At the DFT (r2SCAN) level, TaTiSi2 (Pmm2) shows a D(E) averaged from about 0.2 eV below to about 0.2 eV above E_F of 0.507 states/eV per atom. According to DFT (PBEsol), InBNSb (R3m) (+0.75% [11-20] uniaxial strain) has a D(E) averaged from about 0.2 eV below to about 0.2 eV above E_F of 0.126 states/eV per atom, an E(ε) − E(0) of 0.432 meV atom⁻¹ and a uniaxial normal stress (compression negative) of 1.080 GPa. At the DFT (LDA) level, SnCs2SiO4 (P-3m1) shows a D(E) averaged from about 0.2 eV below to about 0.2 eV above E_F of 0.365 states/eV per atom. At the DFT (PBE) level, TaNbN2 (P-3m1) (lattice parameters set to HfTaN2 values) shows a D(E) averaged from about 0.2 eV below to about 0.2 eV above E_F of 0.361 states/eV per atom and a mean Fermi speed of 3.841 10⁵ m/s. At the DFT (PBE) level, AlRh4Zr2Sb (R-3m) shows a D(E) averaged from about 0.2 eV below to about 0.2 eV above E_F of 0.417 states/eV per atom. According to DFT (PBEsol), Pd3LaB (Pm-3m) (under 4 GPa) has a D(E) averaged from about 0.2 eV below to about 0.2 eV above E_F of 0.887 states/eV per atom. At the revPBE level, PtAl (P-6m2) shows a D(E) averaged from about 0.2 eV below to about 0.2 eV above E_F of 0.272 states/eV per atom and a mean Fermi speed of 9.112 10⁵ m/s. At the DFT (r2SCAN) level, Zn2AgAu (Fm-3m) (+2.4% (001) biaxial strain) shows a D(E) averaged from about 0.2 eV below to about 0.2 eV above E_F of 0.229 states/eV per atom, a mean Fermi speed of 14.75 10⁵ m/s and a mean in-plane stress (negative in compression) of 0.839 GPa.